We ran PBEsol (partly with r2SCAN force constants) + T-matrix and Boltzmann transport on an indium-for-boron substitution in cubic boron phosphide (charge state 0, 1×10²⁰ defects per cm³) (remark: the same calculation in r2SCAN missed its lab check; from a small supercell, whose images affect the defect strongly) and found that its mode-averaged phonon-defect scattering rate at 1.5 THz with only the interatomic force constants (IFCs) perturbed is 0.059 ns⁻¹, its mode-averaged phonon-defect scattering rate at 2 THz with only the interatomic force constants (IFCs) perturbed is 0.19 ns⁻¹, its mode-averaged phonon-defect scattering rate at 3 THz with only the interatomic force constants (IFCs) perturbed is 1.1 ns⁻¹, its mode-averaged phonon-defect scattering rate at 4 THz with only the interatomic force constants (IFCs) perturbed is 4.4 ns⁻¹, its mode-averaged phonon-defect scattering rate at 6 THz with only the interatomic force constants (IFCs) perturbed is 160 ns⁻¹ and its mode-averaged phonon-defect scattering rate at 8 THz with only the interatomic force constants (IFCs) perturbed is 120 ns⁻¹.
We ran r2SCAN + T-matrix and Boltzmann transport on interstitial Fe in beta-Ga2O3 (C2/m) (charge +1, 3 unpaired electrons, no free-carrier scattering, 1e20 defects/cm³) (remark: this method missed its lab check on dopants that give free carriers; the defect's scattering is probably a little low; leaves out scattering by the defect's spin or reorientation; the longest shear waves are probably too slow; rough, as an atom is too loosely held to be harmonic) and found that its mode-averaged phonon-defect scattering rate at 1 THz with only the interatomic force constants (IFCs) perturbed is 0.62 ns⁻¹.